{"compound": "K2MgCoH6", "space_group": "P-3m1", "system": "(11-20) surface plane, 5.7 Å film", "method": "SG4", "remark": "doubtful: it includes the strain energy of another functional's geometry", "specific surface energy [J m-2]": 0.26}
{"compound": "LuRhSn", "space_group": "P-62m", "system": "(10-10) surface, 6.5 Å film", "method": "PET-OMat-S (machine-learned potential)", "specific surface energy [J m-2]": 1.23}
{"compound": "manganese diantimonide (MnSb2)", "space_group": "Pa-3", "system": "(001) surface plane, 12.9 Å film", "method": "SevenNet-0 (machine-learned potential)", "specific surface energy [J m-2]": 0.39}
{"compound": "YAgCu", "space_group": "I4mm", "system": "(110) surface plane, 5.0 Å film", "method": "PET-OMAD-S (machine-learned potential)", "specific surface energy [J m-2]": 0.95}
{"compound": "AuZn5", "space_group": "P21/m", "system": "(100) surface, 7.7 Å film", "method": "r²SCAN", "specific surface energy [J m-2]": 1.11}
{"compound": "FePdNi4", "space_group": "C2/m", "system": "(100) surface, 15.1 Å film", "method": "optPBE-vdW", "remark": "doubtful: it includes the strain energy of another functional's geometry", "specific surface energy [J m-2]": 2.25}
{"compound": "Co2CuSn4", "space_group": "R-3m", "system": "(10-11) surface plane, 10.5 Å film", "method": "SevenNet-0 (machine-learned potential)", "specific surface energy [J m-2]": 0.74}
{"compound": "AuInTe2", "space_group": "I-42m", "system": "(001) surface, 20.7 Å film", "method": "optPBE-vdW", "remark": "doubtful: it includes the strain energy of another functional's geometry", "specific surface energy [J m-2]": 0.16}
{"compound": "CaAg2In", "space_group": "P63/mmc", "system": "(10-10) surface, 12.3 Å film", "method": "SevenNet-l3i5 (machine-learned potential)", "specific surface energy [J m-2]": 0.71}
{"compound": "cobalt distannide (CoSn2)", "space_group": "I4/mcm", "system": "(101) surface plane, 8.2 Å film", "method": "r²SCAN+rVV10", "remark": "doubtful: it includes the strain energy of another functional's geometry", "specific surface energy [J m-2]": 1.02}
{"compound": "Ba2HgO2Br2", "space_group": "C2/m", "system": "(010) surface plane, 4.2 Å film", "method": "HSE06", "specific surface energy [J m-2]": 0.32}
{"compound": "Mg4AlSn", "space_group": "P4/mmm", "system": "(101) surface, 15.4 Å film", "method": "PBEsol", "specific surface energy [J m-2]": 0.59}